First-principles data

| crystal | symmetry | system | functional | remark | result |
|---|---|---|---|---|---|
| VHfTaC3 | I4mm | (110) surface, 4.4 Å film | r²SCAN+D3(BJ) | - | D(E) averaged from about 0.2 eV below to about 0.2 eV above E_F 0.438 states/eV per atom |
| WC-type ruthenium monoboride | - | N substituting for B, with 12.5% nitrogen | r²SCAN | - | cell parameter a 2.882 Å; cell parameter along the c axis 2.798 Å; mean distance between the dopant and its 6 nearest neighbours 2.153 Å; volume change per atom -0.204 % |
| NbMoSi | Pnma | - | WC | - | D(E) averaged from about 0.4 eV below to about 0.4 eV above E_F 0.686 states/eV per atom |
| Hf2TiTe6 | R-3 | 2D sheet, 2-layer slab | HSE06+D3(BJ) | - | electron work function 4.8 eV |
| V3Co13 | Amm2 | - | r²SCAN | doubtful | D(E) averaged from about 0.4 eV below to about 0.4 eV above E_F 0.936 states/eV per atom; DOS spin polarization near E_F -41.05 %; highest spin moment of any atom 1.823 μ_B |
| famatinite Cu3SbS4 | I-42m | Ag substituting for Sb, 1 in 4 | GGA-PBEsol | - | substitutional energy 0.9 eV |
| RuZnSn4 | I4/mcm | neutral Sn vacancy, 24-atom host supercell | HSE | - | D(E) averaged from about 0.4 eV below to about 0.4 eV above E_F 0.233 states/eV per atom |
| Ti8AgPdZn2 | I4/mmm | - | SCAN+rVV10 | - | ΔE_f -0.3 eV atom⁻¹ |
| ordered Cs0.5Rb0.5F2 | Cmmm | - | PET-MAD-S 1.6 (machine-learned potential) | - | average volume per atom 21 A^3/atom |
| Li2WF6 | P-31m | neutral interstitial O, 27-atom host supercell | rVV10 | - | D(E) averaged from about 0.4 eV below to about 0.4 eV above E_F 0.584 states/eV per atom |
| RhBi2 | P21/c | (010) surface, 6.8 Å film | HSE | - | electron affinity 4.0 eV |
| Zr3C2O | C2/m | (010) face, d_slab = 9.8 Å | GGA-PBEsol | - | electron work function 2.9 eV |